Computed values

With LAK, we obtain for trigonal barium zirconium tin oxide (Ba3Zr2SnO9) [P-3m1] (remark: doubtful: it includes the strain energy of another functional's geometry) an enthalpy of mixing ΔH_mix from the Pm-3m end members BaSnO3 and BaZrO3 of -16.87 meV atom⁻¹.